First-principles data

PBE0 predicts that lead zirconate titanate 50/50 (Pb2ZrTiO6) [R3m] (under uniaxial strain of -3% in the [0001] direction) has a calculated band gap of 4.8 eV. HSE06@PBE gives hexagonal GST147 [P-3m1] (under uniaxial strain of -0.5% in the [0001] direction) (remark: doubtful: the step to a band edge, which was taken from another method's bands, may not hold here) a calculated band gap of 0.3 eV. Experimentally, GeSb4Te7 (amorphous) has an optical gap of 0.5 eV (film, optical transmission). PBE gives Sr2PbSnO6 [P4/mmm] (at the lattice parameters of Ba2PbSnO6) a calculated band gap of 0.0 eV. PBEsol gives Be2Zn3S3Se2 [R3m] (-0.75% biaxial strain in the (0001) plane) a calculated band gap of 2.0 eV. AM05 predicts that ordered CdS0.75Se0.25 [Amm2] (under uniaxial strain of +3% in the [010] direction) has a calculated band gap of 1.0 eV. PBE+D3(BJ) gives In3GaSe2S2 [R3m] (+3% biaxial strain in the (0001) plane) a calculated band gap of 0.4 eV. HSE06 predicts that bismuth sesquioxide (Bi2O3) [R-3c] has a calculated band gap of 3.1 eV. When Bi2O3 (α, monoclinic, P21/c) is measured, the band gap is 2.8 eV. PBEsol gives Cu2Nb4O11 [C2/m] a calculated band gap of 0.5 eV. rev-vdW-DF2 gives InB2N3 [R-3c] a calculated band gap of 2.1 eV. HSE06 predicts that RuMoN2 [P3m1] has a calculated band gap of 0.0 eV. PW91 gives Ga2PSb [P-4m2] a calculated band gap of 0.0 eV. WC+SOC gives ThTc2Si2 [I4/mmm] a calculated band gap of 0.0 eV. PBE predicts that 4H-carborundum ((0001) biaxial strain, ε = +2.4%) has a calculated band gap of 2.1 eV. Measurements on unstrained SiC (4H, P63mc) find a band gap of 3.26 eV (300 K). LDA gives an ultrathin sheet of BiInTe3 a calculated band gap of 0.0 eV. B3LYP gives Hf2SnO6 [P-3m1] (10 GPa) a calculated band gap of 4.9 eV. PBE gives ordered AlP0.5As0.5 [P3m1] (uniaxial strain ∥ [11-20]: +1.5%, transverse dimensions constant) a calculated band gap of 1.3 eV.